First-principles data

Crystal  Case  Functional  Remark  a_iso (95Mo, atom with the most spin, q = +1) [MHz]
Mo vacancy near the interface of h-BN on monolayer MoS2  3.1 Å into the monolayer MoS2 from interface 2, at a site bonded to 6 S  HSE06+D3(BJ)  one site in one model; the carrier is trapped on other atoms nearby; this method missed its lab check  40.1